Calculated properties

the reaction SiH(CH3)3* → SiH(CH3)2* + CH3* on Ru(0001) precovered with 11.8 Si per nm², 1.02 nm² cell / RPBE//rev-vdW-DF2 (remark: the barrier may be too high, as the path starts above the reactants' lowest state; counts from the reactant's rearranged layer; the top may be too high, as its layer is in a higher form than the reactant's; the clean surface's value is doubtful; it binds differently on the clean surface) / ΔΔE_TS (covered − clean, each vs. gas phase): -0.04 eV
decomposition of surface-bound BCl3 to surface-bound BCl2 and Cl on Mo(321) with 23.4 coadsorbed B atoms per nm², 1.11 nm² of surface per periodic cell / RPBE//rev-vdW-DF2 (remark: the layer has a lower arrangement that the search missed; the saddle has no imaginary mode on a rigid slab; the surface itself rearranges; counts from the reactant's rearranged layer; the clean surface was searched harder than the layer) / ΔΔE_TS (covered − clean, each vs. gas phase): 1.52 eV